Computed values

Y2SbO2 (I4/mmm) | DFT (PBEsol) | single-crystal elastic constant C33: 125.0 GPa | single-crystal elastic constant C44: 24.81 GPa | Poisson's ratio (Hill): 0.291 | longitudinal sound speed in the polycrystalline material: 4.765 km s⁻¹ | transverse sound velocity vt of the polycrystalline aggregate: 2.589 km s⁻¹ | θD^el: 321.9 K
Zr4C2SbTe (P-6m2) | rVV10 | computed band gap Eg: 0.0 eV
Ge3SeTe2 (P3m1), +2.4% biaxial strain in the (0001) plane | PBEsol+SOC | computed band gap Eg: 0.5 eV
LiPSr (No. 187), ε_biax = -2.4% in the (11-20) plane | r2SCAN meta-GGA (remark: without LO-TO splitting) | ω_max(Γ): 456 cm⁻¹
GePt₃ (No. 140) | r2SCAN+SOC | mean atomic volume: 15 Å3/atom
SSeSn₃ (No. 63) | PET-OMat-S (machine-learned potential) | mean atomic volume: 27 Å3/atom
Au₃LiY₄ (No. 123), ε_biax = +1.2% in the (001) plane | PET-OMat-S (machine-learned potential) | frequency of the lowest Γ-point optical mode (negative values denote imaginary frequencies): 33.18 cm⁻¹
AlCoCuW (No. 99) | PBEsol+DMFT (remark: doubtful: differences from other cells or methods may come from unequal k-meshes, smearings or other settings) | quasiparticle mass enhancement: 1.308